Simulation summary

Q: What does PBEsol give for tetragonal Zr$_3$In$_2$Zn in P4/mmm, no. 123?
A: The atomic volume is 20.1 Å3/atom.

Q: What does PET-MAD-S 1.6 (machine-learned potential) give for monoclinic ordered Ga$_{0.2}$In$_{0.8}$As in Cm, no. 8?
A: The min. optical phonon freq. at Γ (imag. as negative) is 51.05 cm^-1.

Task: estimate the HSE06+D3(BJ) result for BiSb3Te6 in Pm.
Answer: formation enthalpy -0.16 eV/atom

Task: estimate the HSE06 result for cubic Sr$_2$LuAsO$_6$ in Fm-3m, no. 225.
Answer: calculated band gap 5.55 eV

Task: estimate the LDA result for trigonal LaAlCN$_2$O$_2$ in P3m1, no. 156.
Answer: hole effective mass (harmonic mean over directions) 1.612 mₑ

Task: estimate the r2SCAN+D3(BJ) result for monoclinic CaAgI$_2$Br in C2, no. 5 (remark: without LO-TO splitting).
Answer: highest Γ-point phonon frequency 191 cm^-1

Task: estimate the LDA result for orthorhombic ReNi$_2$ in Cmcm, no. 63.
Answer: formation enthalpy -0.07 eV/atom

Task: estimate the HSE06 result for trigonal BaAlZn$_2$Ga$_2$ in P-3m1, no. 164.
Answer: calculated band gap 0.00 eV